Calculated properties

| compound | symmetry | functional | result | observed |
|---|---|---|---|---|
| BaSrTi2O6 (BST 50/50) | #225 | GGA-PBEsol | G_Hill 117.4 GPa; polycrystalline Young's modulus (Hill) 290.2 GPa; Poisson's ratio ν_H in the Hill approximation 0.236; isotropic aggregate V_P 7.727 km/s; isotropic aggregate V_S 4.542 km/s; Debye temperature (elastic) 651.8 K | - |
| CdPbSSe | #160 | PET-MAD-S 1.6 (machine-learned potential) | G_Hill 11.42 GPa; polycrystalline Young's modulus (Hill) 31.14 GPa; stiffness matrix element C11 55.85 GPa; stiffness matrix element C12 31.89 GPa; stiffness matrix element C13 21.77 GPa; stiffness matrix element C33 81.50 GPa | - |
| CSi3Ta4 | #221 | MACE-MPA-0 (machine-learned potential) | G_Hill 101.0 GPa; polycrystalline Young's modulus (Hill) 257.3 GPa; highest Γ-point phonon frequency of the simulation cell 361.1 1/cm; Poisson's ratio ν_H in the Hill approximation 0.274; isotropic aggregate V_P 5.315 km/s; isotropic aggregate V_S 2.967 km/s | - |
| BaZrGe2 | Pmn21 | MACE-MPA-0 (machine-learned potential) | G_Hill 35.16 GPa; polycrystalline Young's modulus (Hill) 88.14 GPa | - |
| AuBiCuSn | #156 | PET-OMat-S (machine-learned potential) | G_Hill 15.33 GPa; polycrystalline Young's modulus (Hill) 42.85 GPa; stiffness matrix element C11 86.70 GPa; stiffness matrix element C12 64.83 GPa; stiffness matrix element C13 54.24 GPa; stiffness matrix element C33 108.4 GPa | - |
| F3MgN3PdPt2 | #6 | PET-MAD-S 1.6 (machine-learned potential) | G_Hill 31.52 GPa; polycrystalline Young's modulus (Hill) 84.65 GPa; highest Γ-point phonon frequency of the simulation cell 801.0 1/cm | - |
| Cd4MgO6Zn | #156 | MACE-MPA-0 (machine-learned potential) | G_Hill 23.48 GPa; polycrystalline Young's modulus (Hill) 65.12 GPa; stiffness matrix element C11 122.2 GPa; stiffness matrix element C12 73.42 GPa; stiffness matrix element C13 80.34 GPa; stiffness matrix element C33 162.1 GPa | - |
| GePt2SiTi2 | #160 | MACE-MPA-0+D3(BJ) (machine-learned potential) | G_Hill 58.88 GPa; polycrystalline Young's modulus (Hill) 159.7 GPa; stiffness matrix element C11 266.6 GPa; stiffness matrix element C12 147.3 GPa; stiffness matrix element C13 140.4 GPa; stiffness matrix element C33 278.6 GPa | - |
| ZrHf3O8 | C222 | MACE-MPA-0 (machine-learned potential) | G_Hill 42.57 GPa; polycrystalline Young's modulus (Hill) 117.4 GPa; highest Γ-point phonon frequency of the simulation cell 702.2 1/cm; Poisson's ratio ν_H in the Hill approximation 0.379; isotropic aggregate V_P 5.501 km/s; isotropic aggregate V_S 2.426 km/s | - |
| GaInSeTe | #156 | MACE-MPA-0+D3(BJ) (machine-learned potential) | G_Hill 14.72 GPa; polycrystalline Young's modulus (Hill) 37.88 GPa; stiffness matrix element C11 63.19 GPa; stiffness matrix element C12 21.90 GPa; stiffness matrix element C13 13.67 GPa; stiffness matrix element C33 46.19 GPa | - |
| cubic calcium titanium trioxide | #221 | GGA-PBE | G_Hill 103.5 GPa; polycrystalline Young's modulus (Hill) 259.8 GPa; stiffness matrix element C11 335.4 GPa; stiffness matrix element C12 97.79 GPa; stiffness matrix element C44 94.35 GPa | CaTiO3 (perovskite, Pnma): shear modulus 104 GPa |
| Co3Pd | #47 | MEAM (force field) | G_Hill 111.0 GPa; polycrystalline Young's modulus (Hill) 290.1 GPa | - |
| ScAlO3 (scandium orthoaluminate) | #155 | GGA-PBE | G_Hill 100.3 GPa; polycrystalline Young's modulus (Hill) 257.5 GPa; stiffness matrix element C11 358.0 GPa; stiffness matrix element C12 151.0 GPa | ScAlO3 (perovskite, Pnma): shear modulus 140 GPa (isotropic aggregate value) |
| Ag3PbSi2Y3 | #174 | PET-MAD-S 1.6 (machine-learned potential) | G_Hill 45.01 GPa; polycrystalline Young's modulus (Hill) 114.7 GPa; highest Γ-point phonon frequency of the simulation cell 273.1 1/cm; YAgPb–YAgSi mixing energy (P-62m endmembers as reference) 22.2 meV/atom; Poisson's ratio ν_H in the Hill approximation 0.274; isotropic aggregate V_P 4.437 km/s | - |
| Hf3Mg2O8 | #186 | SevenNet-0 (machine-learned potential) | G_Hill 53.36 GPa; polycrystalline Young's modulus (Hill) 139.1 GPa; stiffness matrix element C11 269.4 GPa; stiffness matrix element C12 104.8 GPa; stiffness matrix element C13 68.82 GPa; stiffness matrix element C33 127.1 GPa | - |
| S2SeTe2Zn5 | #44 | PET-OMat-S+D3(BJ) (machine-learned potential) | G_Hill 26.43 GPa; polycrystalline Young's modulus (Hill) 69.18 GPa | - |